First-principles data

Task: estimate the DFT-PBEsol result for the band of the bend of OH bonded to two Hf (the higher in wavenumber of 2 such; one mode per cell) at the reacting site before the step O-H* + ZnEt2 → O-ZnEt* + C2H6 on hydroxylated m-HfO<sub>2</sub>(-111) surface (OH coverage: 2.3 nm⁻² terminal, 2.3 nm⁻² bridging) (1.3 nm² cell) (remark: not checked against measurements).
Answer: infrared band strength per cell for out-of-plane polarisation 0.0 km/mol

Task: estimate the r2SCAN+rVV10 result for the band of the Si-C stretch of CH3 bonded to Si (mixed with the wag of SiH2 bonded to C and Ge; one mode per cell) at the reacting site after the step SiH3CH3(g) → SiH2CH3* + H* (at neighbouring atoms of two dimers in one row (bare Si and bare Ge)) on clean Si(001)-(2×1) surface (2.4 nm² cell) (remark: not checked against measurements; this method's intensities are noisy on Si and Ge, and weak ones by twofold or more; the product may have lower forms).
Answer: infrared band strength per cell for out-of-plane polarisation 6.1 km/mol

Q: What does r2SCAN+rVV10 give for the band of the umbrella of CH3 bonded to Si (3 modes per cell) at the reacting site after the step O-H* + SiMe3(OEt) → O-SiMe3* + EtOH on amorphous SiO<sub>2</sub> surface with 4.1 OH groups per nm² (1.5 nm² cell) (remark: not checked against measurements; one small patch, and a learned potential made the glass; the product may have lower forms)?
A: The infrared band strength per cell for out-of-plane polarisation is 27 km/mol.

Task: estimate the r2SCAN+rVV10 result for the band of the C-H stretch of CH3 bonded to N (the 3rd highest in wavenumber of 4 such; one mode per cell) at the reacting site after the step N-H* + Hf(NEtMe)4 → N-Hf(NEtMe)3* + HNEtMe on β-Si<sub>3</sub>N<sub>4</sub>(0001) with 6.0 NH<sub>2</sub>/nm² and 6.0 NH/nm² (1.5 nm² cell) (remark: not checked against measurements; the product may have lower forms).
Answer: infrared band strength per cell for out-of-plane polarisation 36 km/mol

Task: estimate the DFT-PBEsol result for the band of the twist of NH2 bonded to Al and Hf (mixed with the wag of NH2 bonded to Al and Hf; one mode per cell) at the reacting site after the step N-H* + Hf(NMe2)4 → N-Hf(NMe2)3* + HNMe2 on AlN(10-10) surface with each top-layer Al capped by one NH<sub>2</sub> and each top-layer N by one H (0.9 nm² cell) (remark: not checked against measurements; the product may have lower forms).
Answer: infrared band strength per cell for out-of-plane polarisation 17 km/mol

Task: estimate the DFT-PBEsol result for the band of the rock of GeH3 bonded to Ge (2 modes per cell) at the reacting site before the step GeH3* → GeH* + H2(g) (at the two atoms of one dimer (Ge-GeH3 and Ge-H)) on otherwise H-terminated Ge(001)-2×1 (2.6 nm² cell) (remark: not checked against measurements; rough, from few k-points).
Answer: IR intensity per cell summed over both in-plane directions 37 km/mol

Task: estimate the rev-vdW-DF2 result for the band of the C-H stretch of CH bonded to three Si (2 modes per cell) at the reacting site before the step H* + H* → H2(g) (at two neighbouring atoms of a step's edge (C-H and C-H); with very narrow terraces) on stepped 4H-SiC(0001) (bilayer steps, H-covered) (2.6 nm² cell) (remark: not checked against measurements).
Answer: infrared band strength per cell for out-of-plane polarisation 0.0 km/mol

Q: What does rev-vdW-DF2 give for the band of the O-H stretch of OH bonded to Ga and In (2 modes per cell) on amorphous InGaZnO4 with 6.9 OH per nm² (1.2 nm² cell) (remark: not checked against measurements; one small patch, and a learned potential made the glass)?
A: The infrared band strength per cell for out-of-plane polarisation is 35 km/mol.

Task: estimate the r2SCAN+rVV10 result for the band of the N-H stretch of NH bonded to two Si (2 modes per cell) on a-Si<sub>2</sub>N<sub>2</sub>O surface model with a mixed termination of NH<sub>2</sub> at 1.7/nm², OH at 3.4/nm² and NH at 3.4/nm² (1.2 nm² cell) (remark: not checked against measurements; one small patch, and a learned potential made the glass).
Answer: infrared band strength per cell for out-of-plane polarisation 27 km/mol

Task: estimate the DFT-PBEsol result for the band of the antisymmetric Mo-F stretch of F bonded to Mo (mixed with the skeletal bend at Al bonded to six O; one mode per cell) at the reacting site after the step O-H* + O-MoF5* → (O)2MoF4* + HF (earlier: MoF6 binds at O-H and loses F as HF) on hydroxylated alpha-Al<sub>2</sub>O<sub>3</sub> (0001) carrying 15.3 × 10¹⁴ bridging OH/cm² (1.4 nm² cell) (remark: not checked against measurements; the product may have lower forms; less sure, as it couples to atoms that were held).
Answer: infrared band strength per cell for out-of-plane polarisation 0.0 km/mol

Q: What does rev-vdW-DF2 give for the band of the bend of CH bonded to two C (the 5th highest in wavenumber of 8 such; 2 modes per cell) at the reacting site after the step aniline → NHPh* + H* (aniline dissociates at a bond to H) on clean Cu(111) (0.9 nm² cell) (remark: not checked against measurements; the product may have lower forms)?
A: The infrared band strength per cell for out-of-plane polarisation is 0.2 km/mol.

Task: estimate the rev-vdW-DF2 result for the band of the up-and-down vibration of H bonded to three Ru (one mode per cell) at the reacting site after the step N2H4 → NHNH2* + H* (N2H4 dissociates at a bond to H) on clean Ru(0001) (1.0 nm² cell) (remark: not checked against measurements; the product may have lower forms).
Answer: infrared band strength per cell for out-of-plane polarisation 0.1 km/mol

Q: What does DFT-PBEsol give for the band of the antisymmetric Si-C stretch of CH3 bonded to Si (mixed with the rock of CH3 bonded to Si; one mode per cell) at the reacting site after the step O-H* + SiMe3(NMe2) → O-SiMe3* + HNMe2 on ZrO<sub>2</sub>(-111) (monoclinic, hydroxylated, 4.5 bridging OH/nm²) (1.3 nm² cell) (remark: not checked against measurements; the product may have lower forms; rough, from few k-points)?
A: The IR intensity per cell summed over both in-plane directions is 2.6 km/mol.

Task: estimate the r2SCAN+rVV10 result for the band of the skeletal bend at OH bonded to two Sr and Ti (mixed with the skeletal bend at OH bonded to two Sr; 3 modes per cell) on hydroxylated tetragonal SrTiO3(001), SrO-ended, with 3.3 OH that bridge two Sr and 3.3 lattice OH per nm² (1.2 nm² cell) (remark: not checked against measurements; the real surface's full reconstruction is left out; less sure, as it couples to atoms that were held).
Answer: infrared band strength per cell for out-of-plane polarisation 1.1 km/mol